Calculated properties

According to r²SCAN, CaCu₂O₃ (Pmmn, no. 59) has a maximum first-shell Cu–neighbour separation r_max of 2.039 Å.

According to r²SCAN, CuC₂N₃ (Pnma, no. 62) (+2% (001) biaxial strain) has a maximum first-shell Cu–neighbour separation r_max of 1.809 Å.

According to r²SCAN, HfScCu₂Si₂ (P2₁/m, no. 11) (-2.4% (100) biaxial strain) has a maximum first-shell Cu–neighbour separation r_max of 3.041 Å and an out-of-plane strain normal to (100) of 1.694 %.

According to r²SCAN, La2CuSn6 (Amm2) has a maximum first-shell Cu–neighbour separation r_max of 2.636 Å.